Calculated properties

Q: What does WC give for Cu$_2$GeSe$_2$Te(010) (Imm2, no. 44) (t$_{film}$ = 11.9 Å)?
A: The N(E) within ~0.2 eV of E$_F$ is 0.072 states/eV per atom.

Task: estimate the v2-sregTM result for the (101) facet of yttrium cobalt antimonide YCoSb$_2$ (P4/nmm, no. 129) (t$_{film}$ = 7.8 Å).
Answer: N(E) within ~0.2 eV of E$_F$ 0.422 states/eV per atom, spin polarization P close to the Fermi level 15.10 % and largest atomic spin magnetic moment 1.130 Bohr magnetons